First-principles data

Y3RhPd2InSn2 [Cm], neutral Pd-on-Y antisite (site 1 of 2), 27-atom cell, from the pure elements | HSE06 hybrid DFT (remark: doubtful: it includes the strain energy of another functional's geometry) | defect formation energy: 2.33 eV
Co<sub>7</sub>Ru<sub>5</sub> [P3m1] | BEEF-vdW | DOS within ~0.4 eV of E<sub>F</sub>: 1.109 states/eV per atom | spin polarization near the Fermi level: -20.97 % | largest atomic spin magnetic moment: 1.669 μ_B
Si<sub>4</sub>CGe<sub>3</sub> [I-42m], N-on-C substitution (NC), 1 in 8 | HSE06 hybrid DFT (remark: doubtful: it includes the strain energy of another functional's geometry) | substitution energy: 0.33 eV
AlCu<sub>5</sub>P [P4/mmm] | r2SCAN meta-GGA | unit-cell edge length a: 3.797 Å | lattice parameter c: 6.170 Å
PtCoFe<sub>6</sub> [Pmmm], Ag-on-Pt substitution (AgPt), 1 in 4 | r2SCAN meta-GGA | substitution energy: 1.98 eV
Ag<sub>3</sub>Zr<sub>4</sub> [I4/mmm] | HSE06 hybrid DFT (remark: doubtful: it includes the strain energy of another functional's geometry) | E<sub>form</sub>: -0.10 eV atom⁻¹
Ni<sub>4</sub>Co<sub>2</sub>FeMn [P-4m2] | PBEsol+DMFT | largest lasting magnetic moment of any d shell in the paramagnetic regime: 3.368 μ_B | largest instantaneous d-shell magnetic moment: 3.572 μ_B
Sr4Zn2AlSi5 [P-6m2], Hg substituting for Zn, 1 in 6 | r²SCAN+SOC (remark: doubtful: the cells may differ in a second way, such as a distortion that only some of them made, so their differences needn't come from the stated change) | DOS within ~0.4 eV of E<sub>F</sub>: 0.349 states/eV per atom
Al<sub>2</sub>In<sub>2</sub>Sc<sub>3</sub>N<sub>7</sub> [R-3m], Zn-on-In substitution (ZnIn), 16.7% Zn | r2SCAN meta-GGA (remark: doubtful) | largest atomic spin magnetic moment: 0.060 μ_B
Pt<sub>4</sub>BaSi<sub>4</sub>, (100)-oriented slab, about 13 Å thick (on the ordered crystal's own axes), with Ir for the outermost Pt | HISS+SOC (remark: doubtful) | DOS within ~0.2 eV of E<sub>F</sub>: 0.238 states/eV per atom
Si<sub>7</sub>C [I-42m] | HISS | computed bandgap energy: 1.29 eV
AgLaOSe [P4/nmm], Ca-on-Ag substitution (CaAg), 1 in 8 | PET-OMAD-S (machine-learned potential) (remark: doubtful: it relaxed to a cell whose proportions differ from the given one's by over 8%) | substitution energy: -2.01 eV
SnMn<sub>3</sub>Ge<sub>2</sub> [P6/mmm], Pb-on-Sn substitution (PbSn), 1 in 6 | DFT-LDA | DOS within ~0.4 eV of E<sub>F</sub>: 0.756 states/eV per atom | spin polarization near the Fermi level: 1.08 % | total magnetic moment per cell: 33.68 μ_B | largest atomic spin magnetic moment: 1.958 μ_B
InMnVF6 [P312], (11-20) surface, 11.0 Å film | PET-OMat-S (machine-learned potential) | surface formation energy: 0.43 J/m²
Sc4ZrRu5 [P4/mmm], (110) surface, 9.0 Å film | DFT (PBEsol) | surface formation energy: 2.19 J/m²
Co<sub>2</sub>IrNi<sub>3</sub>W<sub>2</sub> [Pm] | MACE-MPA-0 (machine-learned potential) | E<sub>form</sub>: -0.13 eV atom⁻¹
MgNa<sub>4</sub>Ge<sub>2</sub>Se<sub>6</sub> [C2], K-on-Na substitution (KNa) (site 4 of 4), 1 in 8 | r2SCAN meta-GGA | unit-cell edge length a: 7.838 Å | length of lattice vector b: 12.10 Å | lattice parameter c: 7.104 Å | average distance from the dopant site to its 6 nearest neighbors: 3.192 Å | relative change in mean atomic volume: 2.570 %
Ni<sub>2</sub>FeCa<sub>4</sub>C<sub>5</sub> [C2/m] | DFT (PBEsol) (remark: not the ground state) | volume per atom: 15.3 Å³/atom
CdPdGd [P-62m] | r2SCAN meta-GGA (remark: doubtful: it includes the strain energy of another functional's geometry) | E<sub>form</sub>: -0.68 eV atom⁻¹
Fe<sub>3</sub>Zr<sub>2</sub>Ge [P6<sub>3</sub>/mmc], neutral Zr-site vacancy (VZr), 36-atom cell, from the pure elements | r2SCAN meta-GGA | defect formation energy: 2.93 eV
NbSe<sub>2</sub> [P-6m2], Sn-on-Se substitution (SnSe) (site 4 of 4), 1 in 24 | r²SCAN+D3(BJ) | substitution energy: 1.90 eV
AuZr<sub>8</sub>(0 0 1) surface [I4/mmm], 4.2 Å film | r2SCAN meta-GGA | avg. NN distance r<sub>NN</sub>: 2.914 Å | geometric slab thickness excluding atomic radii: 2.085 Å | shortest nearest-neighbor distance: 2.857 Å
SnAuZr<sub>4</sub>C<sub>2</sub> [P-6m2], neutral Sn-site vacancy (VSn), 32-atom cell | HSE06 hybrid DFT | DOS within ~0.4 eV of E<sub>F</sub>: 0.545 states/eV per atom
PtSi3As2 [P1], Pd substituting for Pt (site 2 of 2), 1 in 6 | HSE06 hybrid DFT | computed widest gap in the density of states around E<sub>F</sub>: 0.640 eV | computed HOMO-LUMO gap: 0.640 eV